First-principles data

Task: estimate the r2SCAN result for InAlAs2 (space group Pna21).
Answer: r2SCAN electron-phonon coupling constant λ at a doping of 0.1 electrons per atom 0.80, logarithmic average phonon frequency ω_log at a doping of 0.1 electrons per atom in r2SCAN 9.2 meV, superconducting Tc from an anisotropic r2SCAN calculation with 0.1 extra electrons/atom 4.8 K and r2SCAN superconducting transition temperature at a doping of 0.1 electrons per atom 4.6 K